1. Pb4SSe2Te in Cmmm: revM06 (remark: doubtful: the cell and its end members may not have kept one structure) mixing energy relative to Pb4Se3Te and Pb4S3Te in the Cmmm structure -7.728 meV/atom
2. Pb4S2SeTe in Cmmm: optB88-vdW (remark: doubtful: it includes the strain energy of another functional's geometry) mixing energy relative to Pb4Se3Te and Pb4S3Te in the Cmmm structure 18.62 meV/atom